According to RPA@r2SCAN, ScWV$_{4}$ (F$\bar{4}$3m) has a formation energy of 0.1 eV atom⁻¹.
At the optB86b-vdW level, Mg$_{4}$RhNi (I422) shows a formation energy of -0.3 eV atom⁻¹.
At the HSE06 level, In3B2As5 (Imm2) shows a formation energy of 0.0 eV atom⁻¹.
According to PBEsol, Zr$_{2}$PdGa (P4/mmm) has a formation energy of -0.6 eV atom⁻¹.
At the r2SCAN+rVV10 level, CsNaMoCl6 (P312) shows a formation energy of -1.7 eV atom⁻¹.
At the PBEsol level, ZnP$_{2}$ (Pna2$_{1}$) shows a formation energy of -0.2 eV atom⁻¹. When ZnP2 (phase not stated) is measured, the formation enthalpy is -101.7 kJ/mol (298 K, relative to white phosphorus).
According to PBEsol, Ca$_{3}$Al$_{2}$Te$_{6}$ (R3) has a formation energy of -0.9 eV atom⁻¹.
According to vdW-DF3-opt1, NbMo$_{2}$Se$_{2}$Te$_{4}$ (P3m1) has a formation energy of -0.4 eV atom⁻¹.
At the r2SCAN level, InBiV2O8 (I-4m2) shows a formation energy of -2.1 eV atom⁻¹.
According to MACE-MPA-0 (machine-learned potential), BaCa$_{5}$HfO$_{8}$ (Immm) has a formation energy of -3.1 eV atom⁻¹.
At the MACE-MPA-0 (machine-learned potential) level, IrPdZnGa (F$\bar{4}$3m) shows a formation energy of -0.5 eV atom⁻¹.
At the r2SCAN level, Rb2GaAlO4 (I-4) shows a formation energy of -2.4 eV atom⁻¹.
At the RPA@r2SCAN level, CoAuSn$_{2}$ (P$\bar{3}$m1) shows a formation energy of -0.1 eV atom⁻¹.
According to r2SCAN+rVV10, In4GeO8 (C2/m) has a formation energy of -1.8 eV atom⁻¹.
At the r2SCAN-L level, HgBe$_{3}$S$_{2}$Se$_{2}$ (Cmm2) shows a formation energy of -0.7 eV atom⁻¹.
At the PET-OMat-S (machine-learned potential) level, In3PSb2 (Pmm2) shows a formation energy of -0.1 eV atom⁻¹.